Calculated properties

Formula  Case  Method  Remark  ²⁹Si a$_{iso}$ [MHz]  Anisotropic ²⁹Si hyperfine constant b (A∥ = a + 2b) [MHz]
Si  In substitutional complexed with an Au substitutional (In$_{\mathrm{Si}}$–Au$_{\mathrm{Si}}$), charge +1, spin 1/2, about Cs symmetry, nucleus: Si with 3 Si at 2.34 to 2.35 Å and 1 Au at 2.40 Å, with the most spin  r2SCAN on HSE06 geometries  the isotropic part lacks core polarization  -57.0  -24.6
3C-SiC  Pt atom occupying a Si lattice site (Pt$_{\mathrm{Si}}$), 3C polytype, charge 0, spin 1, about Cs symmetry, nucleus: Si with 4 C at 1.84 to 1.88 Å, 3.13 Å from the atom with the most spin  DD-PBE0 on HSE06 geometries  the ground state is unsure; the isotropic part lacks core polarization  2.97  0.21